DFT results

r²SCAN predicts that LiTiRuP (F-43m) has a hole effective mass (harmonic mean over directions) of 0.792 mₑ. PET-OMat-S (machine-learned potential) predicts that HgZnSn2Sb4 (I-4, tetragonal) (sheared by +1.5% between the [110] and [001] axes) has a strain energy Es of 0.529 meV atom⁻¹ and a shear stress σs of 0.344 GPa.